Simulation summary

amorphous phase of In-Ga-Zn-O with 3:1:1 cation stoichiometry, O atom (bonded to 2 In and 1 Zn; to 3 In and 1 Zn without the defect; 3.88 Å from the defect) at interstitial H (charge +1; as a hydroxyl; nearest metals Zn at 2.4 Å, Zn at 2.4 Å, In at 2.7 Å, In at 2.9 Å and Ga at 3.0 Å) by r2SCAN meta-GGA (remark: not checked against measurements; a learned potential made the glass; without the cell's charged background, about 0.2 eV higher per unit of positive charge; with the core hole its sign may differ) -> initial-state O 1s core-level binding energy shift relative to the O average in the defect-free film -0.31 eV, ΔEB(O 1s, initial state) with respect to the same site in the defect-free cell -0.10 eV
amorphous phase of In-Ga-Zn-O with 2:1:2 cation stoichiometry, O atom (bonded to 2 In and 1 Zn; to 3 In and 1 Zn without the defect; 1.78 Å from the defect) at interstitial H (charge +1; as a hydroxyl; nearest metals Zn at 2.5 Å, In at 2.7 Å, Zn at 2.7 Å, In at 2.8 Å and In at 3.5 Å) by r2SCAN meta-GGA (remark: not checked against measurements; a learned potential made the glass; includes a lasting rearrangement of the glass; without the cell's charged background, about 0.2 eV higher per unit of positive charge; with the core hole its sign may differ) -> initial-state O 1s core-level binding energy shift relative to the O average in the defect-free film 0.09 eV, ΔEB(O 1s, initial state) with respect to the same site in the defect-free cell -0.32 eV
amorphous phase of In-Ga-Zn-O with 2:1:1 cation stoichiometry, O atom (bonded to 1 In, 1 Ga and 2 Zn; 3.37 Å from the defect) at an O vacancy holding one H (charge -1; as H on metal; the missing O was bonded to 1 In, 1 Ga and 1 Zn; nearest metals Zn at 1.5 Å, Ga at 1.8 Å, In at 2.0 Å, Ga at 2.7 Å and Zn at 3.5 Å) by r2SCAN meta-GGA (remark: not checked against measurements; a learned potential made the glass; the structure isn't a minimum in HSE06; it may ionize in a larger cell; metals trap two of the electrons, and in HSE06 such forms are almost never as stable as charge +1; without the cell's charged background, about 0.2 eV higher per unit of positive charge; with the core hole its sign may differ) -> initial-state O 1s core-level binding energy shift relative to the O average in the defect-free film -0.34 eV, ΔEB(O 1s, initial state) with respect to the same site in the defect-free cell 0.00 eV
amorphous Ga-Zn mixed oxide with a molar Ga-to-Zn ratio of 1:2, O atom (bonded to 1 Ga and 3 Zn; 2.88 Å from the defect) at an O vacancy holding one H (charge -1; as H on metal; the missing O was bonded to 1 Ga and 3 Zn; nearest metals Ga at 1.8 Å, Zn at 2.1 Å, Zn at 2.2 Å, Zn at 2.8 Å and Zn at 3.2 Å) by r2SCAN meta-GGA (remark: not checked against measurements; a learned potential made the glass; metals trap two of the electrons, and in HSE06 such forms are almost never as stable as charge +1; without the cell's charged background, about 0.2 eV higher per unit of positive charge; with the core hole its sign may differ) -> initial-state O 1s core-level binding energy shift relative to the O average in the defect-free film 0.81 eV, ΔEB(O 1s, initial state) with respect to the same site in the defect-free cell 0.06 eV